compound	space group	system	theory	remark	result
OH-terminated α-cristobalite SiO2(101) with 4.9 OH nm⁻² as single silanols	-	reaction B-O-H* + SiCl4 → B-O-SiCl3* + HCl (next cycle's ligand exchange; following O-H* + BCl3 → O-BCl2* + HCl and then O-BCl2* + H2O → O-BCl(OH)* + HCl and then O-BCl(OH)* + H2O → O-B(OH)2* + HCl; the grafted B is bonded to one O of the surface), calculated in a cell of 1.63 square nanometers	RPBE//r2SCAN+rVV10	not checked against measurements	E(pre-reaction complex) − E(surface) − E(gas-phase reactant) 0.29 eV; net energy change from isolated reactants to isolated products 0.13 eV; energy of reaction ΔE_r at the most favourable site studied (reactants and products both separated) 0.27 eV; energy of the adsorbed products relative to the separated reactants, prior to desorption 0.10 eV; gaseous product desorption energy 0.03 eV
Ta at the Σ13 (431)[-111] symmetric tilt grain boundary in fcc Cu	-	substituting for Cu, 1.02 solute atoms per nm²	r2SCAN + Landauer transport	this method missed its lab check on pure metals' clean boundaries; may not be converged	solute-induced increase in specific grain boundary resistance 0.189 fΩ m²; ASR (area-specific resistance) 0.330 fΩ m²; mean reflection coefficient for electrons 27.6 %; ballistic Landauer conductance per unit area 0.8374 ×10¹⁵ S/m²
AlAs	-	Zn_Al center, most stable configuration of each charge state	hybrid DFT (HSE06)	not checked against measurements	hydrostatic strain-induced shift in formation energy for charge state q = -1 at ΔV/V = -1.5%, with E_F at the valence band maximum 6 meV; hydrostatic strain-induced shift in formation energy for charge state q = -1 at ΔV/V = +1.5%, with E_F at the valence band maximum -8 meV; change in defect formation energy at -2% biaxial strain in the (001) plane, most favorable orientation, charge state -1, Fermi level at the VBM -70 meV; change in defect formation energy at +2% biaxial strain in the (001) plane, most favorable orientation, charge state -1, Fermi level at the VBM -140 meV; change in defect formation energy at -1% strain under uniaxial stress along [110] for charge state -1, most favorable orientation, Fermi level at the VBM -60 meV; change in defect formation energy at +1% strain under uniaxial stress along [110] for charge state -1, most favorable orientation, Fermi level at the VBM -34 meV
RhCl(CO)2 adsorbed on Rh(211) precovered with 11.2 H per nm²	-	1.07 nm² cell	optB88-vdW//rev-vdW-DF2	the same calculation in rev-vdW-DF2 missed its lab check on clean surfaces	adsorption energy E_ads (negative = bound) -3.70 eV
Si(100)-(2×1), with one H on each dimer atom	-	reaction Si-H* + P(NMe2)3 → Si-P(NMe2)2* + HNMe2 (ligand exchange on a hydrogen-ended surface), 1.18 nm² cell	HSE06-D3(BJ)//r2SCAN+rVV10 with a ωB97M-V cluster correction	not checked against measurements	reaction barrier with respect to the adsorbed initial state 1.45 eV; relative energy of the TS (separated reactants = 0) 0.88 eV; overall barrier for reaction and desorption, taken as the largest uphill energy difference from any earlier to any later state 1.45 eV
gaseous AsCl3	-	name: arsenic trichloride	binary-encounter-Bethe (BEB) theory on G0W0 levels//ωB97X-D3(BJ)	not checked against measurements	k_ion (Maxwellian electrons, k_BT = 2 eV) 2.6e-16 m³/s; k_ion (Maxwellian electrons, k_BT = 3 eV) 2.6e-15 m³/s; k_ion (Maxwellian electrons, k_BT = 5 eV) 1.8e-14 m³/s; k_ion (Maxwellian electrons, k_BT = 10 eV) 9.9e-14 m³/s
metathesis reaction WOF4 + BCl3 → WOClF3 + BCl2F in the gas phase	-	-	transition-state theory with Eckart tunneling on ωB97M-V//ωB97X-D3(BJ)	not checked against measurements	log10 k_HPL at 100 °C (k in cm³/molecule/s) -17.1; log10 k_HPL at 200 °C (k in cm³/molecule/s) -16.5; log10 k_HPL at 300 °C (k in cm³/molecule/s) -16.2; log10 k_HPL at 400 °C (k in cm³/molecule/s) -15.9
Cl on O's site in amorphous In-Ga-Zn oxide (In:Ga:Zn = 1:2:1)	-	mean over sites	DD-PBE0	a learned potential made the glass; not checked against measurements; the sites that gave a value needn't be typical	Fermi level, counted upwards from the conduction band minimum, at which the ion takes two electrons and parts into a neutral O vacancy and a distant ion (charge +1) 0.04 eV
bixbyite In2O3	Ia-3, No. 206	F_i-Mo_In complex, charge +1, spin 1/2, on the In site with 6 O at a mean 2.19 Å, about C1 symmetry, nucleus: In with 6 O at 2.13 to 2.22 Å, 3.42 Å from the atom with the most spin	r2SCAN on HSE06 geometries	-	C_Q(¹¹⁵In) 181 MHz; net unpaired spin inside the atomic Voronoi polyhedron 0.007 electrons
wet-chemical Si-Ge bond oxidation in SiGe (SiH3-GeH3 cluster) by aqueous H2O2 containing HF	-	microsolvated with 3 more H2O, 1 mol/L etchant, pre-formed etchant complex, alternative route, oxidation in a single step	ωB97M-V/SMD//B3LYP-D4	this method missed its lab check; ωB97M-V's barriers for Ge and SiGe are far above those from measured etch rates	overall free-energy barrier ΔG‡ (25 °C, largest climb from the reactants or any earlier minimum) 135.0 kJ/mol
clean NiSi(010) (Pnma setting, b the shortest axis)	-	C atom (bonded to H and 2 C) of intact adsorbed Ru(EtCp)2, coverage 0.44 × 10¹⁴ cm⁻²	r2SCAN on r2SCAN+rVV10 geometries	the thin slab distorts; the surface is metastable, as it has a lower form; partly dissociated, with a bond stretched by over 18%	ground-state partial charge on C from Bader analysis -0.10 e; Bader charge on core-ionised C, counting the hole's positive charge -1.24 e; adsorbate Bader electron gain in the core-hole state (overstates charge transfer) 0.61
bare β-Ga2O3 (010) surface	-	surface O atom (bonded to 3 Ga; 0.1 Å above the adsorbate-free surface's top heavy atom) beside reacted TaCl5 (split into Cl4Ta (on Ga and O) and Cl (on Ga)), coverage 0.73 × 10¹⁴ cm⁻²	r2SCAN+rVV10	the surface is metastable, as it has a lower form; other products may be lower	min. O-Ga bond distance 1.81 Å; distance from O to its farthest bonded Ga neighbor 2.05 Å
AlN	-	v_N-Mg_Al complex, charge +1, spin 1/2, about Cs symmetry, nucleus: Mg with 3 N at 1.99 to 2.01 Å, part of the defect, 3.33 Å from the atom with the most spin	hybrid DFT (HSE06)	the isotropic part lacks core polarization	isotropic hyperfine constant a(²⁵Mg) -7.67 MHz; b(²⁵Mg) = (A∥ − a)/2 -1.87 MHz
near-interface Si dangling bond (back bonds: 2 N, 1 O) in Si4O5N2 on Si(001)	-	1.9 Å into the amorphous Si4O5N2 from interface 1, total charge 0, reaction: Si-F + H2O → Si-OH + HF	r2SCAN+rVV10	one path at one site in one model; not checked against measurements	E_IS − [E(neutral passivated site) + E(H2O, gas)] -0.61 eV; transition state (TS) energy with the non-interacting neutral passivated defect and H2O gas molecule as the reference 1.34 eV; final-state energy E_FS measured from the neutral passivated site and gas-phase H2O at infinite separation -0.32 eV
Ru(PhEt)(chd) adsorbed on Ru(10-15) precovered with 5.9 O per nm²	-	1.69 nm² cell, PhEt: ethylbenzene, chd: 1,3-cyclohexadiene	rev-vdW-DF2	a bond is so stretched that an adsorbate may be little more than its pieces; the layer rearranges into a higher form than its reference, and a lower one may exist; the search may have missed a lower arrangement of the layer	net adsorbate charge (Bader partitioning of the electron density) -0.31 e; Δφ on adsorption -1.39 eV; highest harmonic wavenumber of the adsorbate 3097 cm^-1
ZrB2	P6/mmm, No. 191	vacancy-assisted Si migration, substitutional on the Zr site, paired with a Zr vacancy, chemical potentials limited by the elemental phases or spontaneous vacancy formation, competing compounds neglected	DFT (r2SCAN)	this method missed its lab check; may not be converged with the cell's size; diffusion in real samples may be far faster	Zr-rich activation energy for diffusion via equilibrium vacancies 8.55 eV; B-rich activation energy for diffusion via equilibrium vacancies 5.35 eV
FeF3(01-12) at its fivefold site	-	top Fe atom (originally bonded to 5 F) carrying 3 Cl (the surface has 3 F fewer), simulation cell with a 1.33 nm² cross-section parallel to the surface	r2SCAN+rVV10	a state may be metastable	Bader charge on Fe 1.72 e; total Bader charge on the ligands -1.46 e; distance the Fe atom is displaced outwards 2.52 Å; bond length from the Fe atom to its nearest bonded surface atom 1.91 Å; residual coordination number of the Fe atom to the surface 2
substitutional N on the Ge site with added H near the GeO2/Ge(001) interface	-	Ge side of interface 1, d = 4.0 Å	hybrid DFT (HSE06)	one site in one model	integrated spin density in charge state 0 0.00 μB
4H-SiC(000-1), with one H on each top C atom	-	etch step H(g) → H (on the site's own C), with the surface's Si-C (the named bond) parted, which frees CH4 (the first reaction of H• near the C-Si back bond of (*Si)CH3; once the site has reacted with 2 H2), 0.98 nm² cell	transition-state theory on RPBE//r2SCAN+rVV10	r2SCAN+rVV10 missed its lab check on barriers; another bond may react more easily; on the hexagonally stacked one of this polytype's two terraces; semilocal DFT tends to lower or remove radicals' barriers	log₁₀[r(1 Torr, 25 °C)/s⁻¹] for reaction from the gas phase (r per free site) 1.0; log₁₀[r(1 Torr, 250 °C)/s⁻¹] for reaction from the gas phase (r per free site) 2.9; log₁₀[r(1 Torr, 600 °C)/s⁻¹] for reaction from the gas phase (r per free site) 3.9
gas-phase reaction Si(OCH3)2(OH)2 + H2O → Si(OCH3)(OH)3 + CH3OH	-	-	ωB97M-V//ωB97X-D3(BJ)	this method missed its lab check on activation energies	ΔH‡ (298 K, singlet path, vs. separated reactants) 73.6 kJ/mol
(100) surface of Si0.5Ge0.5 whose dimers each carry OH on silicon and H on germanium, on alternate sides of the row	-	etch step (*GeH)(*Si)2Si(OH) + HF(g) → (*GeH)(*Si)2SiF + H2O(g) (HF replacing OH), Si site with initial bond lengths Si–O 1.66 Å, Si–Si 2.35 and 2.36 Å, Si–Ge 2.47 Å, cleavage of the 1.66 Å bond, 1.22 nm² surface cell	r2SCAN+rVV10	one random arrangement of the alloy	Si-F distance at the transition state (a bond that the reaction forms) 2.08 Å; O-H distance at the transition state (a bond that the reaction forms) 1.05 Å; scissile F–H bond length in the transition structure 1.39 Å; scissile Si–O bond length in the transition structure 1.86 Å; lower bound on the wavenumber of the unstable (imaginary) mode at the TS 387 cm^-1
cubic Y2O3	Ia-3	Zr migration by the vacancy mechanism, path: the lowest for long-range travel, on Y's site, paired with a vacancy of Y, charge -2	DFT (PBEsol)	a rival form or path lies close; not checked against measurements	minimum eigenvalue of ΔP_ij = P_ij(saddle) − ⟨P_ij(ground state)⟩, averaged over orientations, P being the elastic dipole tensor (positive for expansion) -5.2 eV; middle principal value of the elastic dipole difference between the transition state and the orientational average of the ground state, positive for expansion 4.9 eV; maximum eigenvalue of the elastic dipole difference P_saddle − ⟨P_gs⟩, with ⟨ ⟩ the average over orientations (positive = expansive) 14.9 eV
N2H4(ads) → NH2NH(ads) + H(ads) on Mo(321) at a CH2CHCH2 precoverage of 2.7 nm⁻²	-	1.11 nm² of surface per periodic cell	rev-vdW-DF2	this method missed its lab check on clean surfaces' barriers; the layer rearranges into a higher form than its reference, and a lower one may exist	activation energy from the adsorbed reactant 0.42 eV
amorphous indium gallium zinc oxide with an atomic ratio of In:Ga:Zn = 2:3:1	-	Ga atom (neighbours O at 1.82, 1.82, 1.82 and 1.91 Å; nearest metal Zn at 3.04 Å; 2.25 Å from the defect) at an O vacancy (charge +2; the missing O was bonded to 2 In, 1 Ga and 1 Zn; nearest metals In at 2.1 Å, Ga at 2.2 Å, In at 2.3 Å, Zn at 2.6 Å and In at 3.2 Å)	HSE06 ΔSCF on r2SCAN geometries	not checked against measurements; a learned potential made the glass; without the cell's charged background, about 0.2 eV higher per unit of positive charge	Ga 2p chemical shift in binding energy, referenced to the average of all Ga sites in the defect-free film 0.12 eV